First-principles data

With HSE06, we obtain for Ga2InN3 [P3m1] a computed band gap Eg of 1.59 eV.
Calculations on Ga3PAs2 [I-4m2] with LDA yield a mean atomic volume of 21.3 Å³/atom.
With GGA-PBE, we obtain for BaPbHf2O6 [Pmm2] a lowest optical phonon frequency at Γ (imaginary shown as negative) of 30.09 cm^-1.
Calculations on AuLi2Cl3 [Cmcm] with GGA-PBEsol yield an E_form of -1.24 eV/atom.